La8IrAg2 (C2/m), 193Ir Mössbauer spectrum by r²SCAN -> chemical isomer shift of Ir relative to iridium metal 2.98 mm/s
La<sub>4</sub>IrTeS<sub>2</sub> (P2/m, No. 10), 193Ir Mössbauer spectroscopy by r2SCAN+rVV10 -> chemical isomer shift of Ir relative to iridium metal 3.42 mm/s
La<sub>2</sub>RuIrP<sub>2</sub>O<sub>2</sub> (P-4m2, No. 115), 193Ir Mössbauer spectroscopy by r²SCAN -> chemical isomer shift of Ir relative to iridium metal -0.28 mm/s
intermetallic Rh<sub>2</sub>IrIn<sub>3</sub> (Cmmm, No. 65), 193Ir Mössbauer spectroscopy by r²SCAN -> chemical isomer shift of Ir relative to iridium metal -1.59 mm/s